Simulation summary

Q: What does DFT-LDA give for Al3BiInP3 in #156 (at 1.5 gigapascals)?
A: The DOS within ~0.2 eV of EF is 0.112 states/eV per atom.

Q: What does WC give for MgScCu intermetallic in #107?
A: The DOS within ~0.2 eV of EF is 0.757 states/eV per atom and the average electron speed at the Fermi level is 4.452 10⁵ m/s.

Q: What does DFT-LDA give for CaLa2Hg3 intermetallic in #123?
A: The DOS within ~0.2 eV of EF is 0.978 states/eV per atom.

Q: What does LAK give for CN3Ti3V in #25?
A: The DOS within ~0.2 eV of EF is 0.424 states/eV per atom.

Task: estimate the DFT (PBEsol) result for Cu2GeSSeTe2Zn in #8.
Answer: DOS within ~0.2 eV of EF 0.113 states/eV per atom

Q: What does r²SCAN+SOC give for zirconium tantalum carbide (ZrTa2C) in #65 (under biaxial strain of +2% in the (001) plane, other dimensions fixed)?
A: The DOS within ~0.2 eV of EF is 0.610 states/eV per atom, the average electron speed at the Fermi level is 3.466 10⁵ m/s, the strain energy per atom is 18.52 meV/atom and the ⟨σ∥⟩ (tension positive) is 8.718 GPa.

Q: What does DFT (PBEsol) give for B2Ir2LaN in #139 (uniaxial strain ε = +0.8% along [001])?
A: The DOS within ~0.2 eV of EF is 0.199 states/eV per atom, the strain energy per atom is 0.622 meV/atom and the uniaxial tensile stress (negative in compression) is 2.004 GPa.

Task: estimate the HSE06 hybrid DFT result for La3Al2 intermetallic in #71 (lattice fixed to that of La3In2).
Answer: DOS within ~0.2 eV of EF 0.689 states/eV per atom